| crystal | symmetry | functional | result |
|---|---|---|---|
| Bi3Rh2Ca3 | Cmcm | r²SCAN+rVV10 | volume 25.1 Å³ per atom |
| cubic spinel zinc indate | - | HSE06 | lattice thermal conductivity in its best direction at 300 K by the Boltzmann equation in HSE06 16.98 W/(m K) |